First-principles data

* unsupported 6-cation-layer (010) slab cleaved from ferroelectric o-HfO2 (Pca21), polar axis c, 2×1 cell, bare, doped with 1 La for Hf and 1 interstitial H per 53 Å² cell, dopants in the outermost cation layer at the face with the higher vacuum level before doping: PBEsol on r2SCAN+rVV10 geometries (remark: not checked against measurements) energy of solution of hexagonal La2O3 with uptake of H2O and formation of monoclinic HfO2 -2.136 eV per La, doping-induced change in the vacuum-level step (face with the higher undoped vacuum level minus face with the lower) -1.85 eV